First-principles data

Within DFT (r2SCAN), trigonal LiCrS2 (space group P-3m1) (at 300 K) is found to have a lattice thermal conductivity within one 100 nm grain (a) of 10 W/(m K), a lattice thermal conductivity within one 100 nm grain (b) of 10 W/(m K) and a lattice thermal conductivity within one 100 nm grain (c) of 2.0 W/(m K).